First-principles data

formula  symmetry  system  method  remark  result
orthorhombic Ce-Ir-Zn compound CeIrZn2  Cmcm  -  r²SCAN  -  magnetic moment 0.00 μB/atom
rhombohedral palladium phosphide (Pd15P2)  R-3  (20-25) surface plane  r²SCAN  -  surface energy 1.44 J/m2
rhombohedral Tl2GeTeO6  R3  N_i center  the study of a defect in DD-RSH-CAM (with r²SCAN+rVV10's lattice and size correction)  -  defect's donor level by DD-RSH-CAM, below the conduction-band bottom 3.49 eV; defect's acceptor level by DD-RSH-CAM, above the valence-band top 2.23 eV; defect's deepest level by DD-RSH-CAM, from the nearer band edge 1.74 eV
orthorhombic palladium selenide (Pd2Se3)  Pmmn  (001) surface plane  r²SCAN+rVV10  -  ionization potential 4.88 eV
tetragonal lanthanum tantalate (LaTaO4)  P4/nbm  -  HSE06  -  magnetic moment 0.00 μB/atom
trigonal barium calcium iodide (BaCa2I6)  P-31m  (10-11) surface plane  r²SCAN+rVV10  -  semilocal electron affinity 2.51 eV; semilocal ionisation energy 6.73 eV
antiperovskite CdNi3C  Pm-3m  -  r²SCAN  -  density 8.92 g/cm³; energy above competing phases 27 meV/atom; cohesive energy 4.51 eV/atom; states at Fermi level 0.88 per eV per atom
CoAl3  P63/mmc  -  r²SCAN  -  bulk modulus 140 GPa
tetragonal cesium indium chloride (Cs2InCl5)  P4/mmm  -  r²SCAN+rVV10  -  density 3.36 g/cm³; energy above competing phases 25 meV/atom; cohesive energy 3.32 eV/atom
orthorhombic lithium nickel manganese oxide (LiNiMnO4)  Imma  -  r²SCAN+U  -  volume 9.6 Å³/atom
cubic Ir-Hg-In compound IrHgIn3  Pm-3m  -  r²SCAN  -  magnetic moment 0.00 μB/atom
tetragonal ordered AgGa0.5Al0.5Se2  I-4  -  an optimally tuned hybrid with spin-orbit coupling  -  computed band gap 2.29 eV
orthorhombic Ta-W compound TaW3  Immm  -  RPBE  +0.27 eV and +0.12 eV on other faces  adsorption energy of N less that of O by RPBE 0.00 eV
monoclinic Li-Mg-Al compound Li2Mg6Al  C2/m  (001) surface plane  r²SCAN  -  work function 3.86 eV
orthorhombic Ga5As3Te3  Pmm2  -  the study of doping limits (r²SCAN, against HSE06's band edges)  -  n-type doping limit below the conduction-band bottom 0.06 eV; p-type doping limit above the valence-band top -0.75 eV; higher doping limit 0.06 eV
cubic thorium hexaboride (ThB6)  Pm-3m  -  r²SCAN  -  bulk modulus 204 GPa
orthorhombic silver mercury bromide (AgHgBr3)  Cmc2_1  (130) surface plane  r²SCAN+D4  perhaps lowered by a distortion  surface energy 0.20 J/m2
Ruddlesden-Popper Cr2Sr3O7  I4/mmm  -  r²SCAN+U  -  density 5.41 g/cm³; energy above competing phases 14 meV/atom
monoclinic copper gallium sulfide (Cu2GaS3)  Cc  neutral V_Cu center  r²SCAN  -  change of the net moment by a vacancy 0.00 μB
MgTi4N5  I4/m  -  r²SCAN  -  mean surface energy of the equilibrium shape 1.44 J/m²; flatness of the equilibrium shape 1.01; elongation of the equilibrium shape 1; sphericity of the equilibrium shape 0.81; formation energy of a 5 nm particle -1.683 eV per atom
rhombohedral GaMg2SbO6  R3  -  r²SCAN+U, scaled to measurement  -  energy of Mn²⁺'s emission from r2SCAN+U 1.86 eV
BaPtAl6  P4/mmm  neutral Ba vacancy  r²SCAN with the RPA's correction  -  energy of a vacancy of Ba with the RPA's correction 3.45 eV
rhombohedral iron cobalt silicide (Fe6CoSi)  R-3m  -  r²SCAN  -  shear modulus 91 GPa; Young's modulus 235 GPa
AlFe2B2 MAB phase  -  (010) surface plane, slab: large  RPBE  -  adsorption energy of N by RPBE -0.45 eV; adsorption energy of O by RPBE -1.39 eV; adsorption energy of N less that of O by RPBE 0.94 eV